Calculations on a (111) slab in vacuum with 5 cation layers cleaved from bulk cubic HfO2 (space group P-43m) (with 1 adsorbed HF per face in a 44 Å² surface unit cell) with r2SCAN on r2SCAN+rVV10 geometries (remark: not checked against measurements; the film left that phase as it relaxed, and what it became depends on the search; the bare film was held to its symmetry) yield an adsorption energy per HF relative to the bare film (negative if favorable) of -2.512 eV.

Calculations on a vacuum-separated ZrO2 (011) slab containing 8 cation planes and constructed from the non-centrosymmetric orthorhombic structure (space group Pca2_1) (polar axis c, in-plane lattice relaxed, with areas as cut, with 1 × (OH⁻ added on the positive face and H⁺ added on the negative face) per 38 Å² cell) with r2SCAN on r2SCAN+rVV10 geometries (remark: not checked against measurements; rough, as the bare film leaves this phase) yield an E_ads per charge pair put on the faces of the bare film by taking up H2O (negative if favourable) of 0.382 eV.